Computed values

crystal	space group	system	theory	result
CrSCl	#156	-	HSE06+BSE	binding energy of the lowest direct exciton 1.103 eV; energy of the lowest bright exciton 2.364 eV
ScZn3AlO6	R3m	at 4.5 GPa	G0W0+BSE	binding energy of the lowest direct exciton 0.569 eV; energy of the lowest bright exciton 3.692 eV; refractive index at 589 nm with excitons 1.915
C3H7PO2	P-1	at 1 GPa	HSE06+BSE	binding energy of the lowest direct exciton 2.822 eV; energy of the lowest bright exciton 4.113 eV; refractive index at 589 nm with excitons 1.796
CaSe$_{2}$O$_{5}$	#15	-	HSE06+BSE	binding energy of the lowest direct exciton 1.438 eV; energy of the lowest bright exciton 3.419 eV; refractive index at 589 nm with excitons 2.027
Al$_{6}$Se$_{5}$S	#156	(0001) plane strained biaxially by -3%	HSE06+BSE	binding energy of the lowest direct exciton 0.374 eV; energy of the lowest bright exciton 2.853 eV; refractive index at 589 nm with excitons 2.890
AlCuSiO$_{4}$	#82	-	HSE06+BSE	binding energy of the lowest direct exciton 0.933 eV
beta-KrF$_{2}$	#136	-	HSE06+BSE	binding energy of the lowest direct exciton 4.977 eV; energy of the lowest bright exciton 4.656 eV
MgAg2F8	I422	-	G0W0+BSE	binding energy of the lowest direct exciton 3.217 eV